crystal & space group & case & method & remark & result \\
\hline
Pd$_3$Pb$_2$Se$_2$ & R-3m, no. 166 & Pb$_{i}^{0}$ center, 28-site supercell & r2SCAN+rVV10 & - & D(E) averaged from about 0.4 eV below to about 0.4 eV above E$_F$ 0.268 states/eV per atom \\
WAl & Fd-3m & (110) surface, 8.8 Å film & PBEsol & - & WF 4.79 eV \\
Ti$_3$AuAl$_2$(100) & Cmmm, no. 65 & 7.8-Å-thick slab & SCAN+rVV10 & doubtful: it includes the strain energy of another functional's geometry & γ$_{surf}$ 2.06 J/m^2 \\
SnAu(110) & Pm-3m, no. 221 & 9.9-Å-thick slab & PBEsol & - & WF 4.36 eV \\
Ti$_3$Nb$_2$Ge$_3$ & P6$_3$/mcm, no. 193 & v$_{Ge}^{0}$ center, 32-site supercell, all Δμ = 0 relative to the elemental phases & HSE06 & doubtful: it includes the strain energy of another functional's geometry & E$_f$ 4.01 eV \\
TiRuRhZn & P4mm, no. 99 & Zn$_{Ru}^{0}$ center, 32-site supercell, all Δμ = 0 relative to the elemental phases & PBEsol & - & E$_f$ -0.05 eV \\
RuPt$_2$Al$_4$ & R-3m, no. 166 & - & HSE12s+SOC & - & calculated band-gap energy 0.00 eV \\
Nb$_3$Se$_4$ & P6$_3$/m, no. 176 & - & HSEsol & - & D(E) averaged from about 0.4 eV below to about 0.4 eV above E$_F$ 0.272 states/eV per atom \\